DFT results

trigonal CeLi$_{2}$N$_{2}$ (10-11) surface (space group P-3m1), slab thickness = 5.4 Å
functional: N12
surface energy per unit area: 0.6 J/m^2

monoclinic Pb$_{2}$AgClBr$_{4}$ (space group C2/m)
functional: PBEsol+D3(BJ)
calculated electronic band gap: 1.8 eV